{"compound": "NbCoNiB2", "space_group": "I-4m2", "method": "r2SCAN meta-GGA", "B NQR frequency ν_NQR (highest line) [MHz]": 0.082}
{"compound": "RhAlLa2O6", "space_group": "No. 225", "method": "r2SCAN meta-GGA", "O NQR frequency ν_NQR (highest line) [MHz]": 1.29}
{"compound": "Cs2KUBr6", "space_group": "Fm-3m", "method": "r2SCAN+U", "Br NQR frequency ν_NQR (highest line) [MHz]": 16.0}
{"compound": "WPaK2O6", "space_group": "No. 225", "method": "r2SCAN meta-GGA", "O NQR frequency ν_NQR (highest line) [MHz]": 0.309}
{"compound": "RaHCl", "space_group": "No. 129", "method": "r2SCAN+rVV10", "Cl NQR frequency ν_NQR (highest line) [MHz]": 0.843}
{"compound": "CaCu3Ga2Ru2O12", "space_group": "Pn-3", "method": "r2SCAN+U", "Ru NQR frequency ν_NQR (highest line) [MHz]": 3.01, "O-site Vzz [×10²¹ V/m²]": -7.80, "O quadrupolar asymmetry parameter ηQ": 0.63, "absolute value of eQV_zz/h at the oxygen nucleus [MHz]": 4.83, "O NQR frequency ν_NQR (highest line) [MHz]": 1.36}
{"compound": "RhTl2NaCl6", "space_group": "No. 225", "method": "r2SCAN+rVV10", "Cl NQR frequency ν_NQR (highest line) [MHz]": 17.7}
{"compound": "Fe4CaAs12 skutterudite", "method": "r2SCAN meta-GGA", "As NQR frequency ν_NQR (highest line) [MHz]": 58.3}
{"compound": "Ba2CaBiO6", "space_group": "Fm-3m", "method": "r2SCAN meta-GGA", "O NQR frequency ν_NQR (highest line) [MHz]": 0.972}
{"compound": "Ba2MnReO6", "space_group": "Fm-3m", "method": "r2SCAN+U", "O NQR frequency ν_NQR (highest line) [MHz]": 0.621}
{"compound": "Zn6PtNiSr2", "space_group": "No. 225", "method": "r2SCAN meta-GGA", "Zn NQR frequency ν_NQR (highest line) [MHz]": 11.6}
{"compound": "V2CoIr2CuAl2", "space_group": "P-4m2", "method": "r2SCAN meta-GGA", "Al NQR frequency ν_NQR (highest line) [MHz]": 0.275}
{"compound": "CdBa2PoO6", "space_group": "No. 225", "method": "r2SCAN meta-GGA", "O NQR frequency ν_NQR (highest line) [MHz]": 2.34}
{"compound": "PtNiBa2O6", "space_group": "No. 225", "method": "r2SCAN+U", "O NQR frequency ν_NQR (highest line) [MHz]": 2.44}
{"compound": "Cu2MgYSi2", "space_group": "No. 164", "method": "r2SCAN meta-GGA", "Cu NQR frequency ν_NQR (highest line) [MHz]": 9.55, "Si-site Vzz [×10²¹ V/m²]": 3.22, "Si quadrupolar asymmetry parameter ηQ": 0.00}
{"compound": "Ti4Cr3LaO12", "space_group": "No. 204", "method": "r2SCAN+U", "O NQR frequency ν_NQR (highest line) [MHz]": 0.299}
{"compound": "Ba2TiNbO6", "space_group": "Fm-3m", "method": "r2SCAN+U", "O NQR frequency ν_NQR (highest line) [MHz]": 0.284}
{"compound": "filled skutterudite Fe4SrSb12", "method": "r2SCAN meta-GGA", "Sb NQR frequency ν_NQR (highest line) [MHz]": 67.3}
{"compound": "Ra2MgUO6", "space_group": "Fm-3m", "method": "r2SCAN meta-GGA", "O NQR frequency ν_NQR (highest line) [MHz]": 0.238}
{"compound": "InAgRb2Cl6 double perovskite", "method": "r2SCAN+rVV10", "Cl NQR frequency ν_NQR (highest line) [MHz]": 13.3}
{"compound": "IrCaLiH6", "space_group": "No. 216", "method": "r2SCAN meta-GGA", "H NQR frequency ν_NQR (highest line) [MHz]": 0.065}
{"compound": "Ba2MgTeO6", "space_group": "Fm-3m", "method": "r2SCAN meta-GGA", "O NQR frequency ν_NQR (highest line) [MHz]": 2.14}
{"compound": "Rh4Pt3SrO12", "space_group": "No. 204", "method": "r2SCAN meta-GGA", "O NQR frequency ν_NQR (highest line) [MHz]": 1.89}
{"compound": "Cu2AgNaSe2", "space_group": "No. 164", "method": "r2SCAN meta-GGA", "Cu NQR frequency ν_NQR (highest line) [MHz]": 19.8, "Se-site Vzz [×10²¹ V/m²]": -2.52, "Se quadrupolar asymmetry parameter ηQ": 0.00}
{"compound": "LiRbSbCl6", "space_group": "No. 149", "method": "r2SCAN+rVV10", "Cl NQR frequency ν_NQR (highest line) [MHz]": 17.0}
{"compound": "Cu6MgY12", "space_group": "No. 204", "method": "r2SCAN meta-GGA", "Cu NQR frequency ν_NQR (highest line) [MHz]": 21.1}
{"compound": "Ba2YSnO6", "space_group": "Fm-3m", "method": "r2SCAN meta-GGA", "O NQR frequency ν_NQR (highest line) [MHz]": 0.232}
{"compound": "LaYBiAs", "space_group": "R3m", "method": "r2SCAN+rVV10", "As NQR frequency ν_NQR (highest line) [MHz]": 4.08}
{"compound": "AlInPd2Ni2Hf2", "space_group": "No. 115", "method": "r2SCAN meta-GGA", "Al NQR frequency ν_NQR (highest line) [MHz]": 0.249}
{"compound": "Sr2HfIrO6", "space_group": "Fm-3m", "method": "r2SCAN meta-GGA", "O NQR frequency ν_NQR (highest line) [MHz]": 1.24}
{"compound": "LiRa2ReO6", "space_group": "Fm-3m", "method": "r2SCAN meta-GGA", "O NQR frequency ν_NQR (highest line) [MHz]": 0.275}
{"compound": "Be2Rh2Li", "space_group": "No. 127", "method": "r2SCAN meta-GGA", "Be NQR frequency ν_NQR (highest line) [MHz]": 0.044}